TiAl4, (100)-oriented slab, ~11 Å thick ({210} of the parent cubic lattice), outermost Al replaced by Ru
functional: DFT (PBE)
vacuum work function: 4.33 eV

CuNiTe2 (#164), (10-10) face, 7.2-Å-thick slab
functional: DFT (PBE)
vacuum work function: 4.69 eV

AuCu3-type YSn3 (#221), (111) face, 10.7-Å-thick slab
functional: DFT (PBEsol)
vacuum work function: 3.91 eV

C40 MoSi2, (0001) face, 4.4-Å-thick slab
functional: DFT (PBE)
vacuum work function: 4.19 eV
experiment: MoSi2 (I4/mmm): work function = 4.5 eV (approximate mid-value of reported values)

Fe2GaAs (#4), (100) face, 13.6-Å-thick slab
functional: DFT (PBE)
remark: doubtful
vacuum work function: 4.43 eV

RuAuGe2 (#31), (100) face, 5.5-Å-thick slab
functional: PW91
vacuum work function: 4.52 eV

CoNi (#166), (10-10) face, 4.9-Å-thick slab
functional: DFT (PBEsol)
vacuum work function: 4.76 eV

B11 ZrAg, (001) face, 13.1-Å-thick slab
functional: DFT (PBEsol)
vacuum work function: 4.06 eV